| formula | space group | theory | remark | ΔE_mix vs. Fm-3m YSb and Fm-3m ScSb [meV per atom] |
|---|---|---|---|---|
| Y2ScSb3 | Immm | LDA | doubtful: it includes the strain energy of another functional's geometry | 17.98 |